First-principles data

1. zincblende gallium phosphide (space group F-43m), Ga on the P site (GaP), charge -1, spin 1/2, about Cs symmetry, nucleus: P with 4 Ga at 2.36 to 2.37 Å, 3.9 Å from the atom with the most spin, mean of 2 alike: DD-PBE0 on HSE06 geometries (remark: the isotropic part lacks core polarization) isotropic ³¹P hyperfine coupling constant 59.1 MHz, ³¹P anisotropic hyperfine coupling constant b (A∥ = a + 2b) 18.8 MHz